Computed values

4H-SiC:Pb (P63mc, [Pb] = 3.0×10²¹ cm⁻³, 6.25% of C sites) (periodic array of neutral dopants, site beside 4 Si (hexagonal), at the undoped r2SCAN lattice, site symmetry 3m, no spin-orbit coupling) was studied in HSE06 on r2SCAN geometries (remark: not checked against measurements; the structure may be peculiar to so small a cell; another form is close in energy, and other methods may prefer it; the doped cell is a semimetal), where its calculated mean energy of the third-lowest impurity band in the gap (above the valence band edge) equals 2.25 eV, its calculated bottom of the third-lowest impurity band in the gap (above the valence band edge) equals 1.80 eV, its calculated top of the third-lowest impurity band in the gap (above the valence band edge) equals 3.47 eV, its filling of the third-lowest impurity band in the gap equals 89 %, its share on Pb of the third-lowest impurity band in the gap equals 30 % and its share on Pb's neighbors of the third-lowest impurity band in the gap equals 25 %.